| Compound | System | Method | Remark | Shortest bond from adsorbate Cl to surface Sr [Å] | Shortest bond from adsorbate Zr to surface O [Å] | Largest change in Zr-Cl bond length on adsorption [Å] |
|---|---|---|---|---|---|---|
| ZrCl₄ on hydroxylated SrO-terminated tetragonal SrTiO₃(001) with 3.3 μ2-OH (Sr–OH–Sr) and 3.3 lattice OH per nm² | intact molecule, surface coverage 0.83 nm^-2 | r2SCAN+rVV10 | the real surface's reconstruction is left out; the surface is metastable, as it has a lower form; a bond of the surface opens | 2.91 | 2.03 | 0.196 |